## Pd7AuTe2 (I4/mmm)
r²SCAN results
states at the Fermi level per eV per atom of its element (Pd 4d): 0.51
states at the Fermi level per eV per atom of its element (Au 5d): 0.25
states at the Fermi level per eV per atom of its element (Te 5s): 0.041
states at the Fermi level per eV per atom of its element (Te 5p): 0.76